{"compound": "monoclinic antimony pentafluoride", "space_group": "Cc, No. 9", "method": "r2SCAN+D4", "calculated Eg^dir [eV]": 4.79}
{"compound": "monoclinic SrH3BO4", "space_group": "Cc, No. 9", "method": "DFT-HSE06", "calculated Eg^dir [eV]": 7.16}